Calculated properties

tetragonal ZrRh<sub>5</sub>Si [P4/mmm, tetragonal], silver-on-rhodium substitution (11-fold site), 1 of 20 replaced | r2SCAN+rVV10 | DOS within ~0.4 eV of E<sub>F</sub>: 0.768 states/eV per atom
Pd5Al6 [C2/m], neutral Pd vacancy (site 1 of 3), 33-atom cell | DFT (r2SCAN) | DOS within ~0.4 eV of E<sub>F</sub>: 0.286 states/eV per atom